Computed values

r2SCAN+rVV10 run on ZrTiSe2Te2 (P-3m1) finished: crystallographic density D_x = 5.711 g/cm3, avg. NN distance r_NN = 2.694 angstrom, a = 3.781 angstrom, cell length c = 25.93 angstrom, mean Ti-site bond distance (CN = 6) = 2.688 angstrom
PBEsol run on bronze-phase TiO₂, under uniaxial strain of -1% in the [100] direction finished: conduction-band effective mass = 1.98 m0; vs experimental value: unstrained TiO2 (anatase, I41/amd): electron mass 1 m_e (smallest effective mass, slightly oxygen-deficient)
PBEsol run on Cu2InSn (Cmmm) (remark: without LO-TO splitting) finished: highest Γ-point phonon frequency = 190 cm⁻¹
HSE06 run on Pt₁₀InPb (Pmmm, orthorhombic) finished: formation enthalpy = -0.24 eV atom⁻¹
SCAN+rVV10 run on GeZr₃SnO₁₀ (R3m, rhombohedral) (remark: doubtful: it includes the strain energy of another functional's geometry) finished: formation enthalpy = -2.86 eV atom⁻¹
PBEsol run on ordered Hf₀.₅Zr₀.₅O₂ (P4̄m2, tetragonal), biaxially strained by -1.2% in the (001) plane finished: volume per atom = 10.7 Å³ per atom
PBEsol run on Ir₃TiAl₄ (P2/m, monoclinic) (remark: doubtful: it relaxed to a cell whose proportions differ from the given one's by over 8%) finished: volume per atom = 14.0 Å³ per atom
PBE0 run on Pb₂SnZr₃O₉ (P4/mmm, tetragonal) finished: calculated energy gap = 3.82 eV
LDA run on ZnPbHg6Se8 (Pm) (remark: doubtful: it includes the strain energy of another functional's geometry) finished: formation enthalpy = -0.23 eV atom⁻¹
MACE-MPA-0 (machine-learned potential) run on LaLuP2 (R-3m) finished: formation enthalpy = -1.57 eV atom⁻¹
HSE06 run on Hf₄Ga₂GeC (P3̄m1, trigonal) finished: N(E) within ~0.2 eV of E_F = 0.443 states/eV per atom
r²SCAN run on Nb₂TiTa₂C₅ (R3m, rhombohedral) (remark: doubtful) finished: N(E) within ~0.2 eV of E_F = 0.297 states/eV per atom
LDA run on Ir₅CoAl₄ (P4/mmm, tetragonal) finished: N(E) within ~0.2 eV of E_F = 0.551 states/eV per atom, spin polarization P close to the Fermi level = -59.03 %, maximum site-projected spin moment = 1.887 μ_B
v2-sregTM run on CeYNi₂Bi₂ (P4̄m2, tetragonal) finished: magnetization M = 0.15 μB/atom
r2SCAN+rVV10 run on PdCrSe₄ (P2/m, monoclinic), FM state finished: calculated energy gap = 0.00 eV
PBEsol run on TiW3Co8 (P-4m2) finished: magnetization M = 0.20 μB/atom